Simulation summary

| Compound | Symmetry | Case | Method | Remark | Average Si–O bond length over 3 bonds to the defect Si [Å] | Total spin moment m_spin [μB] |
|---|---|---|---|---|---|---|
| monoclinic HfO2 | P21/c | Ca on Hf's site next to Si on Hf's site, charge -2, C1 symmetry | r2SCAN | the structure may be metastable in r2SCAN | 1.652 | 0 |
| α-Al2O3 | R-3c | Si on Al's site, charge -1, C3 symmetry | r2SCAN | - | 1.717 | 0 |